Simulation summary

compound, symmetry, system, functional, remark, result
Mo(C6H6)(CO)2(a) → Mo(C6H6)(CO)(a) + CO(a) on the molybdenum (110) surface, -, -, RPBE//rev-vdW-DF2, "this method puts whole depositions too far uphill; close to its periodic image, so may depend on the cell's size", "energy change of the surface reaction, each species adsorbed on its own 0.29 eV"
Ir, Fm-3m, "free-standing 0.82 nm diameter [110] nanowire, 10 atoms per repeat, 300 K, current along the wire", PBEsol on rescaled r²SCAN geometries, not checked against measurements; functionals differ widely on its moments, ballistic conductance for a Fermi level shift of -0.2 eV 12.0 G₀; ballistic conductance for a Fermi level shift of -0.1 eV 12.6 G₀; ballistic conductance for a Fermi level shift of +0.1 eV 11.2 G₀; ballistic conductance for a Fermi level shift of +0.2 eV 10.7 G₀
OH-terminated α-cristobalite SiO2(101) bearing 4.9 single Si–OH groups per square nanometer, -, "O atom (in C3H8AlO2; bonded to H and Al) of the adsorbed product of the step O-AlMe(OiPr)* + H2O → O-Al(OH)(OiPr)* + CH4 (earlier: AlMe2(OiPr) monomer binds at O-H and loses Me as CH4), surface coverage 0.61 nm⁻²", r²SCAN ΔSCF on r²SCAN+rVV10 geometries, not checked against measurements; the product may have lower forms, ΔEB(O 1s) relative to O bound to 2 H in H2O(g) -2.63 eV; initial-state contribution to the O 1s core-level shift relative to O bonded to 2 H in gas-phase H2O -0.82 eV; final-state term of ΔBE(O 1s) vs. gas-phase H2O (reference O bonded to 2 H) -1.81 eV
"surface reaction AlH3_ads → AlH2_ads + H_ads on CoAl(110), Al/Co termination", -, -, RPBE//rev-vdW-DF2, this method puts whole depositions too far uphill, "energy change of the surface reaction, each species adsorbed on its own -0.16 eV"
O-deficient site (V_O) with added Cl close to the a-HfO2/a-In2O3 interface, -, "z = 2.4 Å into amorphous In2O3, with z = 0 at interface 1", DFT (r2SCAN), one site in one model; shallow levels aren't counted, charge state stable throughout the band gap of amorphous In2O3 1 e
Ru (ruthenium metal), No. 194, "freestanding 1.35 nm (11-20) film, 10-atomic-layer-thick film", DFT (r2SCAN), "magnetic here, unlike the bulk, perhaps spuriously", relaxed interlayer distance between layers 1 and 2 from the top 1.263 Å; relaxed interlayer distance between layers 2 and 3 from the top 1.338 Å; relaxed interlayer distance between layers 3 and 4 from the top 1.371 Å
free-standing (001) slab of tetragonal (P42/nmc) HfO2 with 6 cation layers, -, "indexed in a 3.6 × 3.6 × 5.2 Å basis, double-sided HF adsorption, 1 per side per 25 Å² cell", PBEsol on r²SCAN+rVV10 geometries, not checked against measurements, parent bulk phase energy with the monoclinic (P21/c) bulk set to zero 134.8 meV per cation
W(110) (clean surface), -, "reaction [I]* + Hf(NMe2)4 → NMe2* + [I]Hf(NMe2)3 (Hf(NMe2)4 = tetrakis(dimethylamido)hafnium) at a full inhibitor layer of iodoethane (bound by EtI → C2H4* + I* + ½ H2; 2.7 per nm²), supercell area of 1.48 nm²", r²SCAN+rVV10, not checked against measurements; an unconfirmed saddle, ΔETS (vs. separated reactants) 0.81 eV; barrier height measured from the adsorbed state 1.63 eV
clean Si(001)-2×1 with a single Ga atom at the nearest non-bonded equivalent surface site, -, "reaction SiH4(g) → SiH3* + H* (dissociative adsorption) at the two atoms of one dimer (bare Si and bare Si), surface supercell of 2.36 nm²", transition-state theory on r²SCAN+rVV10, this method missed its lab check on barriers, "base-10 logarithm of the per-site rate (s⁻¹, per free site) of barrier crossing from the gas at 1 Torr and 400 °C 3.1; base-10 logarithm of the per-site rate (s⁻¹, per free site) of barrier crossing from the gas at 1 Torr and 600 °C 3.1; base-10 logarithm of the per-site rate (s⁻¹, per free site) of barrier crossing from the gas at 1 Torr and 800 °C 3.1; base-10 logarithm of the per-site rate (s⁻¹, per free site) of barrier crossing from the gas at 1 Torr and 1000 °C 3.2; common logarithm of the rate constant in s⁻¹ for the adsorbed reactant to cross the barrier at 400 °C 9.7; common logarithm of the rate constant in s⁻¹ for the adsorbed reactant to cross the barrier at 600 °C 10.3"
Si etch reaction in which HF2⁻(aq) accompanied by NH4⁺(aq) cleaves the Si-Si bond of the model cluster SiH2(SiH3)-SiH3, -, "3 more waters included explicitly, 1 mol dm⁻³ etchant with its components already associated, proceeds associatively", DLPNO-CCSD(T)/CBS//B3LYP-D4 plus ωB97M-V/SMD solvation, this method missed its lab check; the change with temperature is unreliable, log10 of the pseudo-first-order Eyring rate constant per bond in s⁻¹ at 80 °C and 1 mol/L preassociated etchant -4.5
amorphous InGaZnO4, -, "In atom (bonded to 5 O; 3.42 Å from the defect) at interstitial H (charge -1; as H on metal; nearest metals Zn at 1.7 Å, Ga at 1.8 Å, Zn at 2.7 Å, Ga at 2.9 Å and Zn at 3.0 Å)", DFT (r2SCAN), "such values missed their lab check, which had only other elements; a learned potential made the glass; usually not the lowest form at this charge", ¹¹⁵In quadrupolar coupling constant C_Q -160 MHz; ηQ 0.47
(0001)-oriented wurtzite-type Al0.75Sc0.25N between Zr-terminated ZrB2(0001) electrodes at zero bias, -, "abrupt-interface single-domain slab with 8 cation planes, minority cations forming ordered zigzag chains, film lattice imposed in plane on AlB2-type ZrB2", LDA on r²SCAN+rVV10 geometries, "not checked against measurements; carriers spilled into the film in r2SCAN+rVV10, so barriers and fields reflect a pinned band edge, not the interface", electric field in the film perpendicular to the interfaces (positive in the polarisation direction) 9.8 MV/cm
C (carbon), No. 227, "PKA on the C sublattice, coordination 4 C, 184-atom box, 0 K, recoil angle ≈3° to [110] and 37° to a PKA-to-neighbor bond vector, impact parameter b = 0.1 Å for C 2.5 Å ahead", r²SCAN molecular dynamics, "not checked against measurements; run without spin, though a magnetic state lies lower", stored energy E_stored of the relaxed displacement damage from a primary knock-on atom of 61.6 eV 25.61 eV
gaseous As(OEt)3⁻, -, "doublet, anion of: triethoxyarsine", ωB97X-D3(BJ), the ion is at best metastable, center-to-ligand d_min(As–O) 1.803 Å; largest As–O separation between centre and ligand 2.042 Å; smallest ∠(O–As–O) 84 deg; maximum O–As–O valence angle 169 deg
gas-phase reaction vtms → CH3CHCH2 + Si(CH3)2, -, "vtms: vinyltrimethylsilane, SiC5H12", PBE0-D3(BJ), not checked against measurements, 298 K enthalpy of reaction 266.0 kJ mol⁻¹; ΔS at 298 K and 1 bar 172 J/(mol K)
"hydroxylated α-Al2O3(0001), with 15.3 bridging OH per nm²", -, "band of the antisymmetric C-H stretch of CH3 bonded to O (one mode per cell) at the reacting site after the step O-H* + Hf(MeCp)2Me(OMe) → O-Hf(MeCp)2(OMe)* + CH4, 1.4 nm² cell", DFT-PBEsol, not checked against measurements; the product may have lower forms, out-of-plane IR intensity per cell 7.1 km/mol
otherwise H-covered Si(111), -, "reaction Ge2H6(g) → GeH3* + GeH3* (dissociative adsorption) at two neighbouring top atoms (bare Si and bare Si), 1.15 nm² cell", r²SCAN+rVV10, not checked against measurements, ΔE_ads before reaction (negative if bound) -0.37 eV; energy change on going from the separated reactants to the product -2.79 eV
oxygen-doped wurtzite Al0.75Sc0.25N (6.25% of the anion sites) with 2.08% compensating cation vacancies, -, "single-domain (0001) epitaxial film, 0% biaxial strain, alloy modeled by one Al35Sc12N45O3 SQS", r²SCAN+rVV10, this method missed its lab check, "effective piezoelectric coefficient d33,f of a clamped film along the film normal 8.18 pm/V"
BaCu2P4, No. 70, r2SCAN-optimized geometry with lattice parameters a < b < c, r²SCAN + SOC, -, ⟨vF⟩ 4.13 ×10⁵ m/s
bixbyite In2O3, Ia-3, "Al on In's site, on the In site with 6 O neighbours at a mean 2.19 Å, net spin 1 μB at charge +1 and 0 μB at charge 0, in a metastable form at charge 0", DFT (r2SCAN), "such barriers missed their lab check, and real ones can be far lower", "classical activation energy for electron capture at charge +1, from the CC diagram 0.04 eV"
HfO2/SiO2 on Si(001), -, Si atom (bonded to 4 Si at 2.35 to 2.36 Å; 7.2 Å into the Si from the Si/SiO2 interface at the channel's upper face) in a stack, r²SCAN ΔSCF on HSE06 geometries, atoms' shifts narrowly missed their lab check; one small model of the interface; the frozen core made Si's shifts 12% too large in test molecules, ΔBE(Si 2p) vs. the mean in the Si interior 0.00 eV
zircon-type hafnium orthosilicate, -, B interstitial, r²SCAN with HSE06 band edges, a lower state may be missing; a charge may not be stable, ZPL for capture of a valence-band hole (initial charge state -2) 5.81 eV; lattice relaxation energy for hole capture by the -2 charge state 1.61 eV; PL band width W(300 K) for hole capture by the -2 state 0.83 eV
a-InGaZnO (In:Ga:Zn = 4:2:3), -, "O atom (bonded to 1 Ga and 2 Zn; 3.28 Å from the defect) at an O vacancy holding one H (charge +1; as H on metal; the missing O was bonded to 2 In and 1 Zn; nearest metals In at 2.0 Å, Zn at 2.1 Å, In at 2.1 Å, Ga at 3.5 Å and In at 3.5 Å)", LAK on r²SCAN geometries, such values missed their lab check; a learned potential made the glass, ¹⁷O quadrupolar coupling constant C_Q 4.14 MHz
gas-phase reaction Ge(vinyl)Cl3 → GeHCl3 + C2H2, -, -, transition-state theory on ωB97M-V//PBE0-D3(BJ), not checked against measurements, log10 k∞ (s⁻¹) at 200 °C -31.5; log10 k∞ (s⁻¹) at 300 °C -23.6; log10 k∞ (s⁻¹) at 400 °C -18.1